First-principles data

Calculations on HfRh3 (111) [#221] (4.5 Å film) with PBE yield an average nearest-neighbor distance ⟨d_NN⟩ of 2.647 Å, a film thickness (nucleus to nucleus) of 2.146 Å and a shortest interatomic distance of 2.647 Å.
Calculations on a sheet of BaBi2O4 with PBE yield an average nearest-neighbor distance ⟨d_NN⟩ of 2.169 Å, a vertical distance between the top and bottom atoms of 6.510 Å, an a-axis lattice constant of 4.449 Å, a lattice parameter b of 7.106 Å and an average distance d_avg from Ba to the 7 nearest atoms of 2.810 Å.
With PBE, we obtain for InGa2SbAs2 (11-20) [#156] (4.3 Å film) an average nearest-neighbor distance ⟨d_NN⟩ of 2.517 Å, a film thickness (nucleus to nucleus) of 2.886 Å and a shortest interatomic distance of 2.445 Å.
With rev-vdW-DF2, we obtain for a sheet of CdSnCl4 [#12] (1 layer) an average nearest-neighbor distance ⟨d_NN⟩ of 2.698 Å, a vertical distance between the top and bottom atoms of 3.058 Å, an a-axis lattice constant of 3.982 Å and a lattice parameter b of 7.061 Å.
Calculations on SrLaCuO4 (100) [#107] (5.7 Å film) with LDA yield an average nearest-neighbor distance ⟨d_NN⟩ of 2.094 Å, a film thickness (nucleus to nucleus) of 4.641 Å and a shortest interatomic distance of 1.869 Å.
Calculations on hcp Pt (10-10) [#194] (9.6 Å film) with PBE yield an average nearest-neighbor distance ⟨d_NN⟩ of 2.738 Å, a film thickness (nucleus to nucleus) of 7.131 Å and a shortest interatomic distance of 2.722 Å.
Calculations on Fe3NiB2 (110) [#42] (7.0 Å film) with LDA yield an average nearest-neighbor distance ⟨d_NN⟩ of 2.012 Å, a film thickness (nucleus to nucleus) of 6.214 Å and a shortest interatomic distance of 1.898 Å.
With PBE, we obtain for the (100) surface of Y2AlSnGe2 [C2/m] (5.2 Å film) an average nearest-neighbor distance ⟨d_NN⟩ of 2.945 Å, a film thickness (nucleus to nucleus) of 3.108 Å and a shortest interatomic distance of 2.921 Å.
Calculations on the (11-20) surface of L11 NiCu [R-3m] (6.2 Å film) with PBEsol yield an average nearest-neighbor distance ⟨d_NN⟩ of 2.394 Å, a film thickness (nucleus to nucleus) of 4.920 Å and a shortest interatomic distance of 2.336 Å.
Calculations on Nb3Te4 (0001) [#176] (9.0 Å film) with PBEsol yield an average nearest-neighbor distance ⟨d_NN⟩ of 2.723 Å, a film thickness (nucleus to nucleus) of 7.939 Å and a shortest interatomic distance of 2.605 Å.
With PBEsol, we obtain for PdNiSi2 (010) [#31] (16.1 Å film) an average nearest-neighbor distance ⟨d_NN⟩ of 2.331 Å, a film thickness (nucleus to nucleus) of 14.95 Å and a shortest interatomic distance of 2.254 Å.
With PBEsol, we obtain for a (11-20) film of SrAlGe (about 11 Å thick (on the ordered crystal's own axes), with Zn for the outermost Al) an average nearest-neighbor distance ⟨d_NN⟩ of 2.695 Å, a vertical distance between the top and bottom atoms of 8.871 Å and a distance from a substituted site to the nearest host atom in the film of 2.380 Å.